Calculated properties

TM gives a substitutional hafnium impurity at the titanium site in AlTi2W (Fm-3m, no. 225) (1 in 16) an electronic DOS in a window of about ±0.4 eV centered on the Fermi energy of 0.663 states/eV per atom.
PET-OMat-S (machine-learned potential) predicts that a neutral Fe vacancy in Cr2FeGaN (P4/mmm) (30-atom cell, from the pure elements) has an E_f of 0.37 eV.
HSE06 gives Mg5PdAg4 (P4/mmm) a computed band-gap energy of 0.00 eV.
rVV10 gives BrHHfSe (R3m, no. 160) a formation energy per atom of -1.17 eV/atom.
PBEsol gives the Ba2La4O2Sb3 (101) surface (I4/mmm, no. 139) (4.8 Å film) an E_vac − EF of 2.40 eV.
vdW-DF2 predicts that AgBaLaS3 (P2_1/m, no. 11) (remark: doubtful: it includes the strain energy of another functional's geometry) has a formation energy per atom of -1.84 eV/atom.
r²SCAN+SOC predicts that Au3Pd4Sn2 (C2/m, no. 12) (remark: doubtful: it includes the strain energy of another functional's geometry) has a formation energy per atom of -0.32 eV/atom.
HSE06 gives a substitutional boron impurity at the phosphorus site (site 2 of 2) in ordered TaAs0.4P0.6 (P-6m2, no. 187) (1 in 9) an electronic DOS in a window of about ±0.4 eV centered on the Fermi energy of 0.265 states/eV per atom.
optPBE-vdW gives Ca substituting for Y in Mg2YAu (F-43m) (1 in 8) an electronic DOS in a window of about ±0.4 eV centered on the Fermi energy of 0.556 states/eV per atom.
BEEF-vdW gives the In2IrLa (010) surface (Cmcm, no. 63) (5.1 Å film) an E_vac − EF of 3.16 eV.
PBEsol gives a substitutional carbon impurity at the oxygen site (next to 1 Cu) in Sr2CuO3 (distrontium copper trioxide) (Immm, no. 71) (1 in 15) a substitutional energy of 7.80 eV.
vdW-DF2 gives the (100) surface of ZnTe (zinc telluride) (P4_2/mnm, no. 136) (7.4 Å film) an E_vac − E_CBM of 4.91 eV. When ZnTe (cubic, F-43m) is measured, the electron affinity is 3.53 eV (298 K).
r2SCAN predicts that HfZr5C3O2 (Cm) has a cell volume per atom of 13.7 Å³/atom.
r²SCAN+rVV10 predicts that an atomically thin sheet of MoO2Cl2 (molybdenum dioxydichloride) has a computed widest gap in the density of states around EF of 2.833 eV and a computed energy of the lowest unoccupied state relative to the highest occupied state of 2.833 eV.
r2SCAN gives LaMgNi4 (F-43m, no. 216) an a of 7.075 Å. When it is measured, a = 7.179 Å (MgCu4Sn type).
PBEsol gives Au2Cu3 (Immm, no. 71) a min. optical phonon freq. at Γ (imag. as negative) of 64.73 cm-1.
PBEsol gives Co5Pt4 (I4/mmm, no. 139) an elastic stiffness coefficient c13 of 195.0 GPa, an elastic stiffness coefficient c33 of 341.9 GPa, an elastic stiffness coefficient c44 of 159.4 GPa, a maximum local spin moment of 1.850 μ_B, a Poisson's ratio from the Hill-averaged bulk and shear moduli of 0.302 and an isotropic aggregate VP of 5.044 km s⁻¹.
PET-OMat-S (machine-learned potential) gives the (110) surface of VRh4Pt4 (I4/mmm) (11.5 Å film) a surface formation energy of 2.02 J/m².
HSE06 gives the ordered Hg0.25Zn0.75Te (010) surface (Cm, no. 8) (4.4 Å film) an E_vac − E_CBM of 3.04 eV.
r²SCAN+D3(BJ) predicts that an atomically thin sheet of Ga3In3STe5 (Cm, no. 8) (2 layers) has a cleavage energy of 0.26 J/m².
vdW-DF3-opt1 gives the perovskite strontium hafnium sulfide (100) surface (Pnma, no. 62) (3.5 Å film) a computed band-gap energy of 0.46 eV.
PBEsol predicts that AlAs7Ga6 (R3, no. 146) has a computed widest gap in the density of states around EF of 0.637 eV and a computed energy of the lowest unoccupied state relative to the highest occupied state of 0.637 eV.
MACE-MPA-0+D3(BJ) (machine-learned potential) predicts that a neutral Si vacancy in ZrTi2SiO8 (Cmmm) (48-atom cell, from the pure elements) has an E_f of 13.28 eV.
PBEsol predicts that the AsIn5NP3 (11-20) surface (R3m, no. 160) (6.1 Å film) has an E_vac − E_CBM of 4.43 eV.
HSE06 predicts that a substitutional germanium impurity at the aluminum site (6-fold site) in Al7Cu2Sc3 (C2/m, no. 12) (1 in 21) has an electronic DOS in a window of about ±0.4 eV centered on the Fermi energy of 0.300 states/eV per atom.
HISS predicts that the Al2O7V2 (001) surface (C2/c, no. 15) (14.5 Å film) has a computed band-gap energy of 2.91 eV.
PBEsol gives the (010) surface of CdSnO3 (cadmium metastannate) (P2_1/m, no. 11) (9.8 Å film) a valence band maximum below the vacuum level of 6.18 eV.
r2SCAN predicts that a neutral hafnium antisite on the niobium site in HfIrNb2O8 (Cmmm, no. 65) (24-atom cell, from the pure elements) (remark: doubtful) has an E_f of -2.43 eV.
HSE12s gives the Mo3N2 (10-11) surface (R-3m, no. 166) (4.9 Å film) an E_vac − EF of 4.51 eV.
r2SCAN gives Pb6S2Se3Te (P-3m1) a computed widest gap in the density of states around EF of 0.695 eV and a computed energy of the lowest unoccupied state relative to the highest occupied state of 0.695 eV.
PBEsol predicts that CoH3Sc (Cmcm, no. 63) has an a of 3.440 Å, a cell parameter along the b axis of 10.31 Å and a lattice parameter c of 4.223 Å.
optB86b-vdW predicts that a substitutional germanium impurity at the aluminum site in AlFO4Sr3 (I4/mcm, no. 140) (1 in 4) (remark: doubtful: the moment doesn't fit the electron count, so bands are partly filled on this k-mesh) has a M_tot per cell of 0.891 μ_B and a maximum local spin moment of 0.172 μ_B.